Computed values

According to PET-OMat-S (machine-learned potential), HgIn2SeTe3 (P1) has a compression modulus of 21 GPa.